With DFT-HSE06, we obtain for the complex formed by Si at the Hf position and Nb at the Hf position in monoclinic HfO2 (charge -1, spin 1, about C1 symmetry, nucleus: Hf with 7 O at 2.04 to 2.26 Å, 3.57 Å from the atom with the most spin) (remark: hardly checked against measurements for such a metal; the isotropic part lacks core polarization) a smallest-magnitude principal value of the ¹⁷⁷Hf hyperfine tensor of 5.42 MHz, a principal component of A(¹⁷⁷Hf) with the second-largest magnitude of 5.88 MHz and a ¹⁷⁷Hf principal hyperfine coupling constant (largest in magnitude) of 6.18 MHz.

With rev-vdW-DF2, we obtain for the band of the Si-O stretch of OH bonded to Si (the higher in wavenumber of 2 such; one mode per cell) at the reacting site after the step O-SiMe3* + ZrCp(NMe2)3 → O-Zr(C5H5)(NMe2)2* + SiMe3(NMe2) (earlier: SiMe3(NMe2) binds at O-H and loses NMe2 as HNMe2) on α-cristobalite SiO2(101) with 4.9 single silanols per nm² (1.6 nm² cell) (remark: not checked against measurements; the product may have lower forms) an IR band intensity per simulation cell (electric field along the surface normal) of 53 km/mol.